Calculated properties

Formula  Space group  System  Method  Remark  Result
rutile titanium dioxide  -  V_O, charge 0, spin 1, about C1 symmetry, nucleus: O with 3 Ti at 1.87 to 2.00 Å, 9.32 Å from the atom with the most spin  r2SCAN on HSE06 geometries  -  N↑ − N↓ in the atom's Voronoi cell 0.011 electrons
a-Ga-Zn-O (cation ratio Ga:Zn = 1:1)  -  O atom (bonded to 2 Ga and 2 Zn; 2.67 Å from the defect) at interstitial H (charge -1; as H on metal; nearest metals Ga at 1.6 Å, Zn at 2.1 Å, Ga at 2.9 Å, Zn at 3.0 Å and Zn at 3.3 Å)  DFT-r2SCAN  not checked against measurements; a learned potential made the glass; usually not the lowest form at this charge; without the cell's charged background, about 0.2 eV higher per unit of positive charge; with the core hole its sign may differ  O 1s binding energy shift without final-state effects, relative to the O average in the defect-free film 0.03 eV; O 1s binding energy shift without final-state effects, relative to the same atom in the absence of the defect -0.05 eV
bare Ge(100), with buckled dimers (p(2×2))  -  C atom (bonded to 2 C and F; one of 2 alike) of intact adsorbed hexafluorobutadiene, coverage 0.78 per nm²  r2SCAN ΔSCF on r2SCAN+rVV10 geometries  not checked against measurements  initial-state part of the C 1s shift (relative to C bonded to 2 C and F in gaseous C4F6) -0.22 eV
alpha-cristobalite SiO2 (101) surface carrying 4.9 × 10¹⁴ single silanols/cm²  -  band of the O-C stretch of CH3 bonded to O (mixed with the Hf-O stretch of O bonded to C and Hf; the highest in wavenumber of 3 such; one mode per cell) at the reacting site before the step O-Hf(OMe)3* + H2S → O-Hf(OMe)2(SH)* + MeOH (earlier: Hf(OMe)4 monomer binds at O-H and loses OMe as MeOH), A_cell = 1.6 nm²  DFT-PBEsol  not checked against measurements  I_IR per cell (E ⊥ surface) 170 km/mol
amorphous In-Ga-Zn-O (In:Ga:Zn = 3:1:1)  -  In atom (bonded to 5 O and 1 H; to 6 O without the defect; 1.91 Å from the defect) at an O vacancy with one H 3.6 Å away (charge -1; as H on metal; the missing O was bonded to 2 In and 1 Zn; the metals nearest to the vacant site are In at 1.6 Å, In at 2.1 Å, In at 2.2 Å, Zn at 2.6 Å and Zn at 3.1 Å)  DFT-r2SCAN  not checked against measurements; a learned potential made the glass; it may ionize in a larger cell; metals trap two of the electrons, and in HSE06 such forms are almost never as stable as charge +1; without the cell's charged background, about 0.2 eV higher per unit of positive charge; with the core hole its sign may differ  In 1s binding energy shift without final-state effects, relative to the In average in the defect-free film 0.24 eV; In 1s binding energy shift without final-state effects, relative to the same atom in the absence of the defect 0.31 eV
tantalum nitride (TaN)  P-62m, #189  Mn_Ta, lowest of the nonequivalent sites, elemental-reference or zero-vacancy-energy bounds for the rich limits, equilibrium with other compounds disregarded  optB86b-vdW on r2SCAN geometries  not checked against measurements; may not be converged with the cell's size  solution energy of Mn under Ta-rich conditions, relative to bulk Mn 1.94 eV; solution energy of Mn under N-rich conditions, relative to bulk Mn -0.74 eV
Ru(cyclo[CH2CHCHCHCHCH])(CO)3 adsorbed on Al/Ru-terminated RuAl(110)  -  -  rev-vdW-DF2  a ligand is bound by another atom than usual  nearest-neighbour Ru_ads–Al_surf distance 2.51 Å; shortest Ru_ads–Ru_surf distance 2.82 Å; nearest-neighbour C_ads–Ru_surf distance 1.99 Å; nearest-neighbour C_ads–Al_surf distance 2.28 Å; nearest-neighbour O_ads–Ru_surf distance 2.26 Å; d_max(Ru-C) within the adsorbate 2.42 Å
monoclinic hafnia  -  Ag_Hf, +2 charge state, S = 1/2, symmetry close to C1  DD-PBE0 on HSE06 geometries  -  spin population summed over all Ag atoms 0.00 electrons; spin population summed over all Hf atoms -0.03 electrons; spin population summed over all O atoms 1.03 electrons
amorphous In-Ga-Zn-O (In:Ga:Zn = 5:1:6)  -  Zn atom (bonded to 4 O; 3.21 Å from the defect) at interstitial H (charge -1; as a hydroxyl; nearest metals Zn at 2.6 Å, In at 2.7 Å, Ga at 2.8 Å, Zn at 2.8 Å and In at 2.8 Å)  DFT-r2SCAN  not checked against measurements; a learned potential made the glass; it may ionize in a larger cell; metals trap two of the electrons, and in HSE06 such forms are almost never as stable as charge +1; without the cell's charged background, about 0.2 eV higher per unit of positive charge; with the core hole its sign may differ  Zn 1s binding energy shift without final-state effects, relative to the Zn average in the defect-free film 0.36 eV; Zn 1s binding energy shift without final-state effects, relative to the same atom in the absence of the defect 0.09 eV
reaction Rh(acac)(cod)* → Rh(cyclo[CH2CH2CHCHCH2CHCHCH])(acac)* + H* on Rh(211) precovered with 5.6 CH3 per nm²  -  1.78 nm² cell, acac: acetylacetonate, cod: 1,5-cyclooctadiene  harmonic transition-state theory on RPBE//rev-vdW-DF2  may be too fast, as any rise to the separated fragments isn't counted; the reactant is unbound in this method, so this means little  lg(k_fwd/s⁻¹) at 200 °C -3.2; lg(k_fwd/s⁻¹) at 300 °C -0.5; lg(k_fwd/s⁻¹) at 400 °C 1.4
thermal ALD of Ti5Si3 on Si/Ti-terminated Ti5Si3(0001) from Ti(C6H6)2, then Si2H6  -  doses: 10 Pa for 2 s then 100 Pa for 10 s, with 5 s purges  a mean-field microkinetic model on r2SCAN+rVV10//rev-vdW-DF2 (worse than guessing on published processes)  this model missed its lab check; growth from the precursor alone may be false; the model has no sink for the precursor's carbon, so any that stays limits growth; no growth of Ti5Si3; that may be false, as this functional puts deposition too far uphill; the lack of growth may be false, as a ligand can't leave in the model  net Si growth per cycle at 200 °C 0.16 atoms/nm²; net Ti growth per cycle at 200 °C 0.079 atoms/nm²
H_O (one H on an O site) in amorphous In-Al-Zn oxide with In:Al:Zn = 3:1:2  -  site average  DD-PBE0  a learned potential made the glass; not checked against measurements; in r2SCAN it would probably ionise first at some sites  easiest single-hop barrier for hydrogen migration among the metal cations, charge state +1 1.36 eV; minimum one-step migration barrier of H from a metal cation to a lattice oxygen, giving OH, in the +1 charge state 1.04 eV
rocksalt-structured GaN with 37.5% of its cation sites taken by Mg and 12.5% by W  -  fully relaxed, single Ga24Mg18W6N48 SQS  DFT (LDA)  the same calculation in r2SCAN+rVV10 missed its lab check  relative energy with respect to the wurtzite phase 136.4 meV per formula unit
silicon-I  -  (As_Si + Sb_Si) complex, spin-polarized, total moment 1 μB at charge state +1 and 0 μB at charge state 0  DD-r2SCAN  it has rearranged away from the named sites; the pair isn't bound at some charges; one vibration describes it poorly; from an extrapolated curve; such values missed their lab check  HR factor, q = 0, starting at the q = +1 geometry 20
a-In-Zn-O (cation ratio In:Zn = 1:1)  -  O atom (bonded to 1 In and 3 Zn; 3.20 Å from the defect) at an O vacancy with one H 3.4 Å away (charge -1; as H on metal; the missing O was bonded to 3 In and 1 Zn; the metals nearest to the vacant site are Zn at 1.6 Å, In at 1.9 Å, In at 1.9 Å, In at 2.8 Å and In at 3.4 Å)  LAK on r2SCAN geometries  such values missed their lab check; a learned potential made the glass; it may ionize in a larger cell; metals trap two of the electrons, and in HSE06 such forms are almost never as stable as charge +1  C_Q (e²qQ/h) of ¹⁷O 2.62 MHz
first TS for cleaving the Si-O bond of an organosilicate low-k cluster, Si(CH3)(OH)2-OSiH3, by aqueous HF  -  no further explicit waters, etchant at 1 mol/L, associative path; at this point: Si-F forms and H transfer  B3LYP-D4/C-PCM  -  Si–O distance to the leaving group 1.650 Å; imaginary-mode frequency ν_i (magnitude) 302 cm^-1; bond-forming Si–F distance 2.223 Å; angle θ between the incipient bond and the bond to the leaving group (LG) 162 degrees
gas-phase ion-pair formation e⁻ + TaCl4(hfac) → TaCl4⁺ + hfac⁻ + e⁻  -  hfac: hexafluoroacetylacetonato  B2GP-PLYP-D3(BJ)//ωB97X-D3(BJ)  not checked against measurements  thermochemical threshold E_th(0 K) 7.44 eV
α-quartz germania  -  (N_O + H_i) complex, charge 0, atom: O with 2 Ge at 1.76 to 1.77 Å, 2.2 Å from the defect  DFT-r2SCAN  -  ground-state partial charge on oxygen from Bader analysis -1.27 e; defect-induced change in the Bader charge on oxygen -0.01 e
polar orthorhombic (Pca21) ZrO2 with La on 6.25% of the cation sites and Nb on 6.25% of the cation sites  -  lattice-matched to the polar phase's (001) plane under -2% biaxial strain, own minimum-energy orientation, cation disorder from a single Zr28La2Nb2O64 SQS  r2SCAN+rVV10  -  effective coordination of La atoms 6.8; average bond length l_av of La 2.371 Å; effective coordination of Zr atoms 6.6; average bond length l_av of Zr 2.145 Å; effective coordination of Nb atoms 6.3; average bond length l_av of Nb 2.038 Å
(111)-oriented polar orthorhombic ZrO2 (space group Pca2_1) between short-circuited (0001)-oriented ruthenium electrodes  -  6 cation planes thick, hcp Ru strained to fit the film, abrupt single-domain model, polarization counted from cubic fluorite, with 1/2 O removed and 1/2 N added for each outermost cation at its top interface, polarized toward the top interface, at the interface that the polarization points away from  r2SCAN+rVV10  not checked against measurements  interfacial O–Ru contact density (O in the film, Ru in the electrode) 10.9 per nm²; minimum d(O–Ru) across the interface (film O, electrode Ru) 1.98 Å; average contact length d_avg from oxygen in the film to ruthenium in the electrode 2.18 Å; interfacial Zr–Ru contact density (Zr in the film, Ru in the electrode) 32.8 per nm²; minimum d(Zr–Ru) across the interface (film Zr, electrode Ru) 2.92 Å; average contact length d_avg from zirconium in the film to ruthenium in the electrode 3.42 Å
perovskite-type BaTiO3 in which strontium replaces 2 of the barium atoms and zirconium replaces 2 of the titanium atoms in 8 formula units  -  one quasi-random realization, no residual stress  DFT (LDA)  not checked against measurements  energy with respect to 0.75 BaTiO3 + 0.25 SrZrO3 in their perovskite phases 38.5 meV per formula unit
aqueous cleavage of the Si-O bond of Si(OH)2-O in the ring Si(OH)2O(SiH2O) (a cluster model of strained SiO2) by OH⁻ with N(CH3)4⁺  -  extra explicit H2O: 3, etchant: 1 mol/L, preassociated, mechanism: associative  ωB97M-V/SMD//B3LYP-D4  this method missed its lab check  Gibbs free energy barrier at 25 °C (largest rise from the reactants or any preceding minimum) 37.3 kJ mol⁻¹; log₁₀(k_TST/s⁻¹) per bond (25 °C, [preassociated etchant] = 1 M) 6.3
monoclinic ZrO2  P21/c  C on O's site next to N on O's site, charge 0, spin 1/2, on the O site with 4 Zr at a mean 2.21 Å and the O site with 3 Zr at a mean 2.09 Å, about C1 symmetry, nucleus: Zr with 6 O at 2.08 to 2.21 Å and 1 C at 2.46 Å, 3.04 Å from the atom with the most spin  r2SCAN on HSE06 geometries  this charge is never the stable one; the isotropic part is numerically unsure by about 3 MHz; the isotropic part lacks core polarization; in a test radical the isotropic part was over 25% off the all-electron value  isotropic hyperfine parameter a for zirconium-91 -57.2 MHz
bilayer of GaSe-type GaInS2 (S-In-Ga-S from the bottom) on GaSe in AbbA BccB stacking  -  stacking listed bottom to top, anions in uppercase, layers strained to a common in-plane lattice constant  DFT (LDA)  not checked against measurements  computed band gap 1.21 eV
gaseous Pd(OH)2  -  name: dihydroxopalladium  binary-encounter-Bethe (BEB) theory on G0W0 levels//ωB97X-D3(BJ)  not checked against measurements  total electron-impact ionization cross section Q_ion(10 eV) 0.000119 Å²; total electron-impact ionization cross section Q_ion(12 eV) 0.354 Å²; total electron-impact ionization cross section Q_ion(15 eV) 1.59 Å²; total electron-impact ionization cross section Q_ion(20 eV) 3.76 Å²; total electron-impact ionization cross section Q_ion(30 eV) 6.71 Å²; total electron-impact ionization cross section Q_ion(50 eV) 9.37 Å²
diffusion of subsurface H toward the Pd(111) surface  -  the weakest-bound atom of a 10.1 H atoms/nm² adlayer (6 per cell), others kept on the surface, from its most stable site 2.15–4.3 Å deep to its most stable site within 2.15 Å below the surface, tunnelling neglected  r2SCAN+rVV10 + harmonic transition-state theory on rescaled rev-vdW-DF2 geometries and vibrations  not checked against measurements  log₁₀(k/s⁻¹) at 200 °C 9.8; log₁₀(k/s⁻¹) at 300 °C 10.2; log₁₀(k/s⁻¹) at 400 °C 10.5
a-Ga-Zn-O (cation ratio Ga:Zn = 1:5)  -  Zn atom (neighbours O at 1.94, 2.03, 2.05 and 2.18 Å; nearest metal Zn at 2.94 Å; 5.17 Å from the defect) at an O vacancy holding one H (charge 0; as H on metal; the missing O was bonded to 2 Ga and 1 Zn; nearest metals Ga at 1.8 Å, Ga at 1.8 Å, Zn at 1.9 Å, Zn at 3.3 Å and Zn at 3.4 Å)  LAK on r2SCAN geometries  a learned potential made the glass; it may ionize in a larger cell; this form is never the stable one in HSE06  s contribution to the local spin moment in the PAW sphere 0.002 electrons; α minus β p-electron population in the atom's PAW sphere 0.002 electrons; d-orbital spin population in the atom's PAW sphere 0.002 electrons
In2O3 (amorphous)  -  O atom (bonded to 4 In; 2.53 Å from the defect) at an O vacancy with one H 3.3 Å away (charge -1; as H on metal; the missing O was bonded to 3 In; the metals nearest to the vacant site are In at 1.4 Å, In at 1.9 Å, In at 2.3 Å, In at 3.1 Å and In at 3.8 Å)  HSE06 on r2SCAN geometries  such values missed their lab check; a learned potential made the glass; metals trap two of the electrons, and in HSE06 such forms are almost never as stable as charge +1  C_Q (e²qQ/h) of ¹⁷O 0.74 MHz
a 4-atom Nb cluster on Ir(111)  -  unreacted with the surface  r2SCAN+rVV10  this method missed its lab check  total energy difference, heaped or upright configuration minus flat-lying configuration 1.44 eV
amorphous In-Ga oxide (In:Ga = 1:5)  -  O atom (neighbours Ga at 1.80 Å (which has 4 O), Ga at 1.83 Å (4 O), Ga at 2.00 Å (5 O)), defect-free, quenched sample 7, 1 eV broadening, energy scale calibrated to ZnO's measured peak  r2SCAN with half a core hole  not checked against measurements; a learned potential made the glass  peak absorption cross section at the oxygen K edge (1st peak out of 2) 0.96 Mb; cross section at the 2nd of 2 maxima in the O K-edge NEXAFS 1.16 Mb
a-Ga-Zn-O (cation ratio Ga:Zn = 5:1)  -  O atom (bonded to 3 Ga; 2.78 Å from the defect) at an O vacancy holding one H (charge -1; as H on metal; the missing O was bonded to 3 Ga; nearest metals Ga at 1.5 Å, Ga at 1.5 Å, Ga at 1.8 Å, Ga at 3.3 Å and Ga at 3.5 Å)  HSE06 on r2SCAN geometries  such values missed their lab check; a learned potential made the glass; metals trap two of the electrons  C_Q (e²qQ/h) of ¹⁷O 4.76 MHz
β-Si3N4 (0001) surface holding 6.0 F atoms and 6.0 NH species per nm²  -  Zr atom (in C6H18N3Zr; bonded to 3 N, and to F of the surface) of reacted Zr(NMe2)4 (split into C6H18FN3Zr (with F from the slab, with no bond to the surface) and C2H6N (on Si)), coverage 0.67 × 10¹⁴ cm⁻²  HSE06 ΔSCF on r2SCAN+rVV10 geometries  not checked against measurements; other products may be lower; less sure for a transition metal in a compound  Zr 3d5/2 CLS relative to Zr bonded to 4 N in gaseous TDMAZ 0.83 eV